Simulation summary

According to r²SCAN+rVV10, amine-functionalized monoclinic HfO<sub>2</sub>(001) with 3.8 NH<sub>2</sub>/nm² and 3.8 OH/nm², both in bridging sites, after HCl adsorption at 7.6 molecules/nm² (1.05 nm² surface cell) (remark: a rebuilt layer, which a real surface needn't reach; from a provisional projection; the starting surface has a lower form) has an average O-Hf back-bond ICOHP before surface modification (bonds that stay intact, surface O that receives 1 added H) of -6.40 eV and a ⟨ICOHP⟩ of intact O–Hf backbonds, after modification, surface O with 1 added H of -4.27 eV.